Computed values

| formula | theory | remark | thermochemical reaction threshold ΔE(0 K) [eV] |
|---|---|---|---|
| ionizing collision of an electron with a free CrOCl3 molecule producing CrOCl2 + Cl⁺ + 2e | PBE0-D3(BJ)//ωB97X-D3(BJ) | not checked against measurements | 15.13 |
| gas-phase dissociative ionization e⁻ + Si(NMe2)4 → Si(NMe2)3⁺ + NMe2 + 2 e⁻ | r2SCAN-D4//ωB97X-D3(BJ) | not checked against measurements | 8.82 |